{"compound": "cubic iron (100)/cubic strontium titanate (100) interface", "method": "r²SCAN+rVV10", "shortest distance across [Å]": 1.94, "interface dipole [eV]": -0.613}
{"compound": "Cmcm V2B3(010) on Pnma LaYO3(100)", "method": "r²SCAN+rVV10", "shortest distance across [Å]": 1.97, "interface dipole [eV]": 2.15}
{"compound": "P-3m1 Ta2C(0001) on P42/nmc HgI2(001)", "method": "r²SCAN+rVV10", "shortest distance across [Å]": 2.77, "interface dipole [eV]": 0.481}
{"compound": "tetragonal Zr₂Ni (211)/rhombohedral bismuth selenide (0001) interface", "method": "r²SCAN+rVV10", "shortest distance across [Å]": 2.46, "interface dipole [eV]": -1.47}
{"compound": "cubic LaRu₂ (111)/hexagonal molybdenum ditelluride (0001) interface", "method": "r²SCAN+rVV10", "shortest distance across [Å]": 2.76, "interface dipole [eV]": -1.41}
{"compound": "Pm-3m VRh3(100) on F-43m SiGe(110), fit 2", "method": "r²SCAN+rVV10", "shortest distance across [Å]": 2.32, "interface dipole [eV]": -0.247}
{"compound": "C2/m Nb2Se(100) on Pnma LaInO3(100)", "method": "r²SCAN+rVV10", "shortest distance across [Å]": 1.98, "interface dipole [eV]": 0.391}
{"compound": "fcc silver (111)/orthorhombic dicalcium germanide (011) interface, coincidence cell 2", "method": "r²SCAN+rVV10", "shortest distance across [Å]": 2.71, "interface dipole [eV]": 2.13}
{"compound": "cubic iridium (100)/tetragonal potassium azide (001) interface", "method": "r²SCAN+rVV10", "shortest distance across [Å]": 2.00, "interface dipole [eV]": 0.771}
{"compound": "tetragonal molybdenum disilicide (101)/monoclinic barium bismuthate (010) interface", "method": "r²SCAN+rVV10", "shortest distance across [Å]": 1.64, "interface dipole [eV]": 0.594}
{"compound": "cubic titanium nitride (100)/hexagonal Al₅C₃N (0001) interface", "method": "r²SCAN+rVV10", "shortest distance across [Å]": 2.07, "interface dipole [eV]": -0.188}
{"compound": "P42/mnm IrO2(100) on P63mc AlN(11-20), fit 2", "method": "r²SCAN+rVV10", "shortest distance across [Å]": 1.52, "interface dipole [eV]": 1.30}
{"compound": "fcc nickel (111)/cubic boron phosphide (110) interface, coincidence cell 3", "method": "r²SCAN+rVV10", "shortest distance across [Å]": 2.00, "interface dipole [eV]": -0.501}
{"compound": "orthorhombic barium titanate (100)/tetragonal Cu₂HgSiTe₄ (001) interface", "method": "r²SCAN+rVV10", "shortest distance across [Å]": 1.92}
{"compound": "Fm-3m TiN(100) on Fm-3m Ar(100)", "method": "r²SCAN+rVV10", "shortest distance across [Å]": 3.43, "interface dipole [eV]": 0.243}
{"compound": "rutile ruthenium dioxide (100)/cubic strontium titanate (110) interface", "method": "r²SCAN+rVV10", "shortest distance across [Å]": 1.92, "interface dipole [eV]": 0.735}
{"compound": "Fm-3m Au(111) on I4/mmm Ba2ZrS4(001)", "method": "r²SCAN+rVV10", "shortest distance across [Å]": 2.56, "interface dipole [eV]": 1.86}
{"compound": "hexagonal gallium(II) sulfide (0001)/silica (101) (P4₁2₁2) interface", "method": "r²SCAN+rVV10", "shortest distance across [Å]": 1.87, "interface dipole [eV]": -2.09}
{"compound": "hexagonal chromium antimonide (0001)/orthorhombic Ag₂BaSnSe₄ (010) interface", "method": "r²SCAN+rVV10", "shortest distance across [Å]": 2.48, "interface dipole [eV]": -0.880}
{"compound": "Fm-3m Rh(100) on I-42d CuGaTe2(103)", "method": "r²SCAN+rVV10", "shortest distance across [Å]": 2.42, "interface dipole [eV]": 0.282}
{"compound": "Pm-3m AuZn(100) on I41/amd HfSiO4(110), fit 2", "method": "r²SCAN+rVV10", "shortest distance across [Å]": 1.98, "interface dipole [eV]": -0.375}
{"compound": "cubic LaNi₂ (111)/rhombohedral ferric oxide (0001) interface", "method": "r²SCAN+rVV10", "shortest distance across [Å]": 2.25, "interface dipole [eV]": -0.111}
{"compound": "hexagonal dihafnium sulfide (10-10)/monoclinic boron carbide (010) interface", "method": "r²SCAN+rVV10", "shortest distance across [Å]": 1.87, "interface dipole [eV]": -0.820}
{"compound": "Immm V3B4(001) on Pnma YCuS2(100)", "method": "r²SCAN+rVV10", "shortest distance across [Å]": 2.22, "interface dipole [eV]": -0.485}
{"compound": "hexagonal niobium nitride (10-10)/monoclinic Ag₂SiS₃ (001) interface", "method": "r²SCAN+rVV10", "shortest distance across [Å]": 2.29, "interface dipole [eV]": -0.0824}
{"compound": "fcc platinum (111)/rhombohedral indium borate (10-14) interface", "method": "r²SCAN+rVV10", "shortest distance across [Å]": 2.10, "interface dipole [eV]": 0.0163}
{"compound": "bcc vanadium (100)/rhombohedral AgScO₂ (01-12) interface", "method": "r²SCAN+rVV10", "shortest distance across [Å]": 1.85, "interface dipole [eV]": 0.593}
{"compound": "I-42m Cu2CdSnTe4(001) on F-43m SiC(100)", "method": "r²SCAN+rVV10", "shortest distance across [Å]": 2.08, "interface dipole [eV]": -1.29}
{"compound": "cubic LaRh₂ (111)/hexagonal SrIn₂P₂ (0001) interface", "method": "r²SCAN+rVV10", "shortest distance across [Å]": 2.33, "interface dipole [eV]": -1.47}
{"compound": "cubic rhodium silicide (100)/rhombohedral rubidium iodate (11-20) interface, coincidence cell 2", "method": "r²SCAN+rVV10", "shortest distance across [Å]": 1.62, "interface dipole [eV]": 0.377}
{"compound": "Fm-3m CoSi2(110) on Pm-3m SrTiO3(100), fit 2", "method": "r²SCAN+rVV10", "shortest distance across [Å]": 1.71, "interface dipole [eV]": 0.850}
{"compound": "orthorhombic iridium monosilicide (101)/tetragonal BaCu₂O₂ (112) interface", "method": "r²SCAN+rVV10", "shortest distance across [Å]": 1.66, "interface dipole [eV]": 2.03}